amorphous HfO$_{2}$ bearing 6.7 OH groups per square nanometer, N atom (bonded to H, N and C; donating an H bond to O) of intact adsorbed benzotriazole, coverage 0.84 × 10¹⁴ cm⁻² by r²SCAN ΔSCF on r²SCAN+rVV10 geometries (remark: not checked against measurements; one small patch, and a learned potential made the glass) => core-level N 1s binding-energy shift (relative to N bonded to H, C and N in gaseous benzotriazole) -1.17 eV, initial-state part of the N 1s shift (relative to N bonded to H, C and N in gaseous benzotriazole) 0.16 eV, final-state (screening) part of the N 1s shift (relative to N bonded to H, C and N in gaseous benzotriazole) -1.33 eV
a-HfO$_{2}$ between two TiN(001) contacts (5.2 extra O/nm²), N atom (bonded to 5 Ti at 2.06 to 2.15 Å; 3.1 Å from the defect's centre; in the electrode's outer plane) at F on O's site (1.9 Å into the amorphous HfO2 from the electrode's outer plane) in a stack by r²SCAN ΔSCF (remark: atoms' shifts narrowly missed their lab check; one small model of the interface; the stack has a lower, rebuilt form) => change in the same atom's N 1s binding energy on introducing the defect 0.12 eV
SiO$_{2}$-on-Si$_{3}$N$_{4}$ structure, N atom (bonded to 3 Si at 1.70 to 1.79 Å; 3.3 Å from the defect's centre; 3.7 Å into the amorphous Si3N4 from the interface) at an N vacancy (charge 0; spin moment 1 μB; 5.8 Å into the amorphous Si3N4 from the interface) in a stack by PBEsol ΔSCF on HSE06 geometries (remark: atoms' shifts narrowly missed their lab check; one small model of the interface; the mean of any spin-split line; atoms move off their sites) => N 1s core-electron binding energy shift (ΔCEBE), zeroed at the interior average of the amorphous Si$_{3}$N$_{4}$ film without the defect -0.29 eV
GaN, point defect $\mathrm{Ru_{Ga}}$, charge +1, atom: N with 1 Ru at 1.95 Å and 3 Ga at 1.98 to 1.99 Å, 1.9 Å from the defect by PBEsol ΔSCF on r²SCAN geometries (remark: such values missed their lab check) => N 1s core-level shift (CLS) referenced to the ideal bulk crystal 0.82 eV
clean W(110), N atom (in C6H17N3Si; bonded to 2 C and Si, and to W of the surface; N-C 1.47 Å, N-Si 1.92 Å, N-surface W 2.20 Å) of reacted SiH(NMe2)3 (split into C6H18N3Si (on W) and H (on W)), coverage 0.88 × 10¹⁴ cm⁻² by r²SCAN ΔSCF on r²SCAN+rVV10 geometries (remark: not checked against measurements; other products may be lower) => shift in nitrogen 1s binding energy from that of nitrogen bonded to 2 C and Si in tris(dimethylamino)silane vapour, on adding the work function of the surface without the adsorbate 0.22 eV, initial-state part of the N 1s shift (relative to N bonded to 2 C and Si in gaseous SiH(NMe2)3, after adding the adsorbate-free surface's work function) 3.11 eV, final-state (screening) part of the N 1s shift (relative to N bonded to 2 C and Si in gaseous SiH(NMe2)3, after adding the adsorbate-free surface's work function) -2.89 eV
β-Si3N4(0001) with 6.0 NH2 and 6.0 NH per nm², N atom (bonded to H, and to N of the surface; accepting 2 H bonds from N) of intact adsorbed NH, coverage 0.67 per nm² by r²SCAN ΔSCF on r²SCAN+rVV10 geometries (remark: not checked against measurements; at best metastable, as a reacted form is lower) => N 1s chemical shift referenced to the nitrogen atom bonded to 3 H in the free NH$_{3}$ molecule -3.95 eV, initial-state contribution to the N 1s core-level shift relative to N bonded to 3 H in gas-phase NH$_{3}$ -1.29 eV, N 1s BE shift due to final-state effects, referenced to N with 3 bonded H neighbors in NH$_{3}$ vapor -2.66 eV
bare Ru(0001), N atom (bonded to 2 C, and to Ru of the surface) of intact adsorbed pyridine, coverage 0.99 per nm² by RPBE ΔSCF on r²SCAN+rVV10 geometries (remark: not checked against measurements) => core-level N 1s binding-energy shift (relative to N bonded to 2 C in gaseous pyridine, after adding the adsorbate-free surface's work function) -1.50 eV
α-cristobalite SiO$_{2}$(101) surface with 4.9 single silanol groups per nm², N atom (in C10H18HfNO; bonded to 2 C and Hf) of the adsorbed product of the step O-Hf(C5H5)(NMe2)2* + iPrOH → O-Hf(C5H5)(NMe2)(OiPr)* + HNMe2 (earlier: HfCp(NMe2)3 binds at O-H and loses NMe2 as HNMe2), coverage 0.61 × 10¹⁴ cm⁻² by r²SCAN ΔSCF on r²SCAN+rVV10 geometries (remark: not checked against measurements; the product may have lower forms) => XPS N 1s chemical shift referenced to N bonded to 2 C and one Hf in gaseous tris(dimethylamido)cyclopentadienylhafnium 0.20 eV, initial-state contribution to the N 1s core-level shift relative to N bonded to 2 C and Hf in gas-phase HfCp(NMe2)3 0.70 eV, final-state (relaxation) contribution to the N 1s binding-energy shift vs N bound to 2 C and one Hf in gaseous CpHf(NMe2)3 -0.50 eV
bare GaAs(110), N atom (in C6H18HfN3; bonded to 2 C and Hf, and to Ga of the surface) of the adsorbed product of the step Hf(NMe2)4 → Hf(NMe2)3* + NMe2*, coverage 0.74 per nm² by r²SCAN ΔSCF on r²SCAN+rVV10 geometries (remark: not checked against measurements; the product may have lower forms) => N 1s CLS vs. the N site with one Hf and 2 C as bonded neighbours in gas-phase TDMAHf 0.92 eV, N 1s BE shift due to initial-state effects, relative to N with bonds to 2 C and Hf in Hf(NMe2)4 vapor 2.66 eV, final-state contribution to the N 1s binding energy shift relative to N bonded to 2 C and Hf in gas-phase Hf(NMe2)4 -1.74 eV
Si(100)-p(2×2) (clean, buckled dimers), N atom (in C9H24HfN3; bonded to 2 C and Hf, and to Si of the surface) of the adsorbed product of the step Hf(NEtMe)4 → Hf(NEtMe)3* + NEtMe*, coverage 0.85 × 10¹⁴ cm⁻² by HSE06 ΔSCF on r²SCAN+rVV10 geometries (remark: not checked against measurements; the product may have lower forms) => XPS chemical shift of N 1s referenced to N bonded to 2 C and one Hf in TEMAHf vapor 1.65 eV
Si3N4 on the polar faces of Al0.25Ga0.75N, N atom (bonded to 1 Si at 1.90 Å and 3 Ga at 1.97 to 2.12 Å; 5.1 Å from the defect's centre; 0.6 Å into the Al0.25Ga0.75N from the interface at the N face (000-1) of Al0.25Ga0.75N) at an N vacancy (charge +1; 1.4 Å into the amorphous Si3N4 from the interface at the N face (000-1) of Al0.25Ga0.75N) in a stack by HSE06 ΔSCF (remark: atoms' shifts narrowly missed their lab check; one small model of the interface; atoms move off their sites) => change in the same atom's N 1s binding energy on introducing the defect 1.76 eV
Si$_{3}$N$_{4}$/GaN(1$\bar{1}$00) interface, N atom (bonded to 1 Si at 1.80 Å and 3 Ga at 1.95 to 1.99 Å; 0.7 Å into the GaN from the interface) in a stack by r²SCAN ΔSCF on HSE06 geometries (remark: atoms' shifts narrowly missed their lab check; one small model of the interface) => N 1s XPS peak shift toward higher binding energy from the average position inside the GaN 0.40 eV
bare α-Al2O3(0001), N atom (in C9H24HfN3; bonded to 2 C and Hf, and to Al of the surface; one of 2 alike) of the adsorbed product of the step Hf(NEtMe)4 → Hf(NEtMe)3* + NEtMe*, coverage 0.73 per nm² by r²SCAN ΔSCF on r²SCAN+rVV10 geometries (remark: not checked against measurements; the product may have lower forms) => XPS chemical shift of N 1s referenced to N bonded to 2 C and one Hf in TEMAHf vapor 0.76 eV, N 1s initial-state shift vs. N bonded to 2 C and Hf in TEMAHf vapor 1.38 eV, N 1s BE shift due to core-hole screening, relative to N coordinated by 2 C and Hf in gas-phase TEMAH -0.62 eV
bare NiSi(010), in the setting Pnma, whose b is the shortest axis, N atom (bonded to C and N, and to Si of the surface) of intact adsorbed benzotriazole, coverage 0.89 per nm² by r²SCAN ΔSCF on r²SCAN+rVV10 geometries (remark: not checked against measurements; the thin slab distorts; the surface is metastable, as it has a lower form) => core-level N 1s binding-energy shift (relative to N bonded to N and C in gaseous benzotriazole, after adding the adsorbate-free surface's work function) -1.33 eV, initial-state part of the N 1s shift (relative to N bonded to N and C in gaseous benzotriazole, after adding the adsorbate-free surface's work function) 1.65 eV, final-state (screening) part of the N 1s shift (relative to N bonded to N and C in gaseous benzotriazole, after adding the adsorbate-free surface's work function) -2.98 eV
orthorhombic Hf0.5Zr0.5O2 between TiN(111) electrodes with 5.6 more O per nm², N atom (bonded to 5 Ti at 2.00 to 2.15 Å; 2.1 Å from the defect's centre; 1.1 Å into the electrode from the electrode's outer plane that the polarization points towards) (the lower in binding energy of 2 such) at a Ti vacancy (in the electrode's outer plane that the polarization points towards) in a stack by LAK ΔSCF on r²SCAN geometries (remark: atoms' shifts narrowly missed their lab check; one small model of the interface; the oxide has a head-to-head domain wall) => change in the same atom's N 1s binding energy on introducing the defect -0.69 eV
a-HfO$_{2}$/a-SiO$_{2}$ between TiN(001) electrodes with 1.7 extra O atoms per nm², N atom (bonded to 5 Ti at 2.07 to 2.19 Å and 1 La at 2.85 Å; bonded to the added La; in the electrode's outer plane against the amorphous HfO2) at La on Hf's site (2.9 Å into the amorphous HfO2 from the electrode's outer plane) in a stack by r²SCAN ΔSCF (remark: atoms' shifts narrowly missed their lab check; one small model of the interface; includes a wider rearrangement of the stack) => change in the same atom's N 1s binding energy on introducing the defect -0.06 eV
bare MgO(100), N atom (bonded to 2 C and Si) of intact adsorbed SiH3(NiPr2), coverage 0.71 per nm² by HSE06 ΔSCF on r²SCAN+rVV10 geometries (remark: not checked against measurements) => N 1s CLS (reference: N bonded to 2 C and Si in SiH$_{3}$(NiPr$_{2}$) gas) -1.33 eV
amorphous InGaZnO$_{4}$ bearing 6.9 OH groups per square nanometer, N atom (bonded to 2 C and Hf, and to Ga of the surface) of intact adsorbed HfCp(NMe2)3, coverage 0.86 × 10¹⁴ cm⁻² by r²SCAN ΔSCF on r²SCAN+rVV10 geometries (remark: not checked against measurements; one small patch, and a learned potential made the glass; the surface is metastable, as it has a lower form) => XPS N 1s chemical shift referenced to N bonded to 2 C and one Hf in gaseous tris(dimethylamido)cyclopentadienylhafnium 0.29 eV, initial-state contribution to the N 1s core-level shift relative to N bonded to 2 C and Hf in gas-phase HfCp(NMe2)3 1.20 eV, final-state (relaxation) contribution to the N 1s binding-energy shift vs N bound to 2 C and one Hf in gaseous CpHf(NMe2)3 -0.91 eV
4H-SiC, $\mathrm{N_{i}}$–$\mathrm{P_{C}}$ pair, 4H polytype, charge 0, on the C site with 4 Si at 1.88 to 1.90 Å, atom: N with 1 C at 1.44 Å and 3 Si at 1.65 to 2.06 Å, part of the defect by HSE06 ΔSCF on r²SCAN geometries (remark: such values missed their lab check) => N 1s core-level shift with respect to N_C in the +1 charge state -2.75 eV
Al$_{0.25}$Ga$_{0.75}$N coherently grown on (0001)-oriented GaN, N atom (bonded to 3 Ga at 1.99 Å and 2 Al at 2.02 to 2.29 Å; 5.0 Å from the defect's centre; 4.0 Å into the Al0.25Ga0.75N from the interface at the N face (000-1) of GaN) at an N vacancy (charge +3; 0.9 Å into the GaN from the interface at the N face (000-1) of GaN) in a stack by PBEsol ΔSCF on HSE06 geometries (remark: atoms' shifts narrowly missed their lab check; one small model of the interface; the alloy is an ordered stand-in; includes this model's interface dipole) => shift in the nitrogen 1s core-electron binding energy from its mean inside the pristine GaN 1.09 eV, initial-state contribution to the N 1s core-level shift relative to the mean line position inside defect-free GaN 1.07 eV, ΔE$_{B}$(N 1s), final-state component, referred to the average line inside the GaN in the defect-free structure 0.02 eV
hydroxylated hexagonal La2O3(0001), with 10.0 OH per nm², N atom (in C9H17N2Zr; bonded to 2 C and Zr; accepting an H bond from O; one of 2 alike) of the adsorbed product of the step O-H* + ZrCp(NMe2)3 → O-Zr(C5H5)(NMe2)2* + HNMe2, coverage 0.83 per nm² by HSE06 ΔSCF on r²SCAN+rVV10 geometries (remark: not checked against measurements; one of several forms of this termination; the surface is metastable, as it has a lower form; the product may have lower forms; a little less sure, as it converged slowly) => shift in N 1s binding energy from that of N bonded to 2 C and Zr in tris(dimethylamido)cyclopentadienylzirconium vapour -1.83 eV
clean anatase TiO$_{2}$(101), N atom (in C2H6N; bonded to 2 C, and to Ti of the surface) of the adsorbed product of the step SiMe3(NMe2) → SiMe3* + NMe2*, coverage 0.86 × 10¹⁴ cm⁻² by r²SCAN ΔSCF on r²SCAN+rVV10 geometries (remark: not checked against measurements; the product may have lower forms) => ΔE$_{B}$(N 1s) relative to N bound to one Si and 2 C in gaseous (CH3)3SiN(CH3)2 -0.68 eV, ΔBE_initial(N 1s) vs. N bonded to 2 C and Si in SiMe3(NMe2)(g) 1.53 eV, N 1s final-state shift relative to N bonded to 2 C and Si in gas-phase DMATMS -2.21 eV
clean (110)-oriented RuAl surface, N atom (bonded to H, C and N) of intact adsorbed benzotriazole, coverage 1.00 × 10¹⁴ cm⁻² by RPBE ΔSCF on r²SCAN+rVV10 geometries (remark: not checked against measurements) => core-level N 1s binding-energy shift (relative to N bonded to H, C and N in gaseous benzotriazole, after adding the adsorbate-free surface's work function) -2.06 eV
AlN, point defect $\mathrm{O_{N}}$, charge -1, atom: N with 4 Al at 1.83 to 1.91 Å, 4.2 Å from the defect by HSE06 ΔSCF on r²SCAN geometries (remark: such values missed their lab check) => N 1s core-level shift (CLS) referenced to the ideal bulk crystal -1.01 eV